BaSr2Fe2PbO9 (P-3m1) | TM (remark: doubtful: it includes the strain energy of another functional's geometry) | Ba3Fe2PbO9–Sr3Fe2PbO9 mixing energy (P-3m1 endmembers as reference) 7.557 meV/atom